Formula	Symmetry	Case	Method	Mean atomic volume [Å³ per atom]
Al3Ga2YN6	P3m1, trigonal	-	PET-OMat-S (machine-learned potential)	12.2
Ti2SrBaO6	P4/mmm, tetragonal	biaxially strained by +1.5% in the (001) plane	LDA	12.2
GeScInSe4	I-4m2, tetragonal	-	PBEsol	23.4
D022 Al3Ti	-	-	PBEsol	15.5